- baddeleyite-type hafnium dioxide, C(O)–C(O), charge +1, spin 1/2, on the O site with 3 Hf at a mean 2.08 Å and the O site with 3 Hf at a mean 2.08 Å, about C1 symmetry, nucleus: Hf with 5 O at 2.08 to 2.18 Å and 2 C at 2.22 to 2.29 Å, 2.29 Å from the atom with the most spin: HSE06 hybrid DFT (remark: hardly checked against measurements for such a metal; the orbital term is left out, and may be large; the isotropic part lacks core polarization) isotropic hyperfine coupling constant of ¹⁷⁷Hf -25.5 MHz, b(¹⁷⁷Hf) in A∥ = a + 2b 16.0 MHz